BH2Cl* dissociation to BHCl* + H* at the (111) surface of molybdenum by harmonic transition-state theory on optB88-vdW//rev-vdW-DF2 (remark: the same calculation in rev-vdW-DF2 missed its lab check on barriers; the barrier may be far too high, as the path may not begin at the reactant's lowest pose; a reactant or product has no intact minimum; further bonds break past the saddle) → log10 of the forward rate constant in s⁻¹ at 200 °C 8.7, log10 of the forward rate constant in s⁻¹ at 300 °C 9.5, log10 of the forward rate constant in s⁻¹ at 400 °C 10.1, common logarithm of the reaction probability per molecule striking the surface from the gas at 300 °C 0.0
reaction Ru(C2H5)Cp(CO)2* + H* → RuCp(CO)2* + C2H6* on Ru(0001) precovered with 7.5 H per nm², 1.59 nm² of surface per periodic cell by harmonic transition-state theory on RPBE//rev-vdW-DF2 (remark: the path may rise further; only an estimate, as no saddle converged; may be too fast, as any rise to the separated fragments isn't counted) → log10 k_fwd (s⁻¹ per site, unit coverages) at 200 °C 2.5, log10 k_fwd (s⁻¹ per site, unit coverages) at 300 °C 4.4, log10 k_fwd (s⁻¹ per site, unit coverages) at 400 °C 5.8